Computed values

Sn<sub>2</sub>PtS<sub>6</sub> (No. 12); rev-vdW-DF2; atomic volume 21.5 A^3/atom
Sn<sub>4</sub>Zn<sub>2</sub>S<sub>3</sub>Se<sub>3</sub> (No. 12), at a pressure of 6 GPa; r2SCAN meta-GGA; atomic volume 21.2 A^3/atom
Si<sub>2</sub>PN<sub>3</sub> (No. 4); MACE-MPA-0 (machine-learned potential); atomic volume 11.3 A^3/atom
Pb<sub>2</sub>SSe (No. 123); rSCAN; atomic volume 27.9 A^3/atom